Computed values

According to r²SCAN, lithium copper fluoride (Li₂CuF₅) (C2/c) has a formation energy of -2.44 eV per atom.

At the r²SCAN level, yttrium cobalt copper carbide (Y₂CoCuC) (P4/mmm) shows a formation energy of -0.32 eV per atom.